orthorhombic RhSi in No. 62, $\mathrm{Ca_{Si}}$ defect
functional: RPBE on r2SCAN geometries
remark: not checked against measurements
solution energy of Ca relative to bulk Ca and bulk Si: 2.67 eV

cubic TiC in No. 225, $\mathrm{O_{i}}$ defect, lowest-energy site, O kicks out C and occupies its site, O coordinated by 6 Ti and 1 C, host C displaced off-lattice, O referenced to H$_2$O with H$_2$ as by-product
functional: RPBE on rescaled r2SCAN geometries
remark: not checked against measurements
solution energy E$_{sol}$ excluding zero-point energy: 1.61 eV
solution energy including r2SCAN zero-point energy: 1.39 eV

cubic AlIr in No. 221, vanadium replacing aluminum
functional: RPBE on r2SCAN geometries
remark: not checked against measurements
solution energy of V relative to bulk V and bulk Al: 1.45 eV

Ni in Fm-3m, P trapped at a vacancy, ferromagnetic, P next to 12 Ni, including the vacancy's formation, P taken from PH3 with release of H2
functional: PBEsol on rescaled RPBE geometries
remark: not checked against measurements
solution energy E$_{sol}$ excluding zero-point energy: -1.44 eV
solution energy including RPBE zero-point energy: -1.64 eV